| Crystal | Symmetry | Method | Result |
|---|---|---|---|
| hexagonal Bi2MnY6 | P-62m, No. 189 | r2SCAN+rVV10 | electrons per atom (filled shells, Y 4d) 2.1; band centre from the Fermi level (filled shells, Y 4d) -1.69 eV; electrons per atom (filled shells, Mn 3d) 5.5; band centre from the Fermi level (filled shells, Mn 3d) -3.20 eV; electrons per atom (filled shells, Bi 6s) 1.6; band centre from the Fermi level (filled shells, Bi 6s) -11.56 eV |
| K3NaPa2Se6 | C2/m | r2SCAN+rVV10 | largest spin moment within a sphere 0.94 μB |
| trigonal F6SrZn2 | P-31m, No. 162 | r2SCAN shifted to the HSE06 gap | refractive index at long wavelengths 1.45; electronic permittivity 2.10; refractive index at 589 nm 1.45; birefringence at long wavelengths 0.007; birefringence at 589 nm 0.007; Abbe number 98 |
| monoclinic NiO8P2Sb | P21/m, No. 11 | r2SCAN+U | net magnetic moment 0.00 μB per atom |